At the r²SCAN+rVV10 level, P6/mmm ZrB2(10-11) on P-3m1 MgAl2C2(0001) (remark: this method failed a lab check: work of separation) shows a work of separation W_sep of 1.91 J/m2.